SnBiSbTe4 (R3m) was studied in PET-MAD-S 1.6 (machine-learned potential) (remark: doubtful: it includes the strain energy of another functional's geometry), where its E_form equals -0.23 eV per atom.
Ba3Ac (P6_3/mmc) was studied in r2SCAN meta-GGA, where its density of states N(E) averaged over approximately EF ± 0.4 eV equals 1.760 states/eV per atom.
Within MACE-MPA-0 (machine-learned potential), Ge substituting for Al in Ga2AlN3 (Cmc21) (1 in 4) is found to have a ΔE_sub of 2.97 eV.
A neutral Ga-on-Nb antisite (GaNb) in lacunar spinel GaNb4Se8 (26-atom cell, from the pure elements) was studied in WC (remark: doubtful: it includes the strain energy of another functional's geometry), where its formation energy E_f equals 1.39 eV.
The (110) surface of HfCo2Si (P4/mmm) (3.9 Å film) was studied in DFT (PBEsol), where its workfunction equals 4.31 eV.
Within r2SCAN meta-GGA, As at the Se position (AsSe) (site 1 of 2) in Ge2SSe3 (C2) (8.33% As) is found to have a total spin magnetic moment of the cell of 1 μ_B and a maximum spin magnetic moment on a single atom of 0.344 μ_B.
Within DFT (PBEsol), a 2D sheet of In5GaSe6 is found to have an alloy formation energy referenced to the corresponding GaSe and InSe sheets of 2.854 meV atom⁻¹.
In3Al2GaP3As3 (P31m) was studied in PBE+D3(BJ), where its volume equals 24.1 Å^3/atom.